Computed values

BiAsTe₃ in No. 11 by r²SCAN+rVV10 -> E above hull 56 meV per atom, E_coh per atom 2.70 eV atom⁻¹, ρ_calc 6.74 g/cm³, formation energy per atom including spin-orbit coupling -0.041 eV atom⁻¹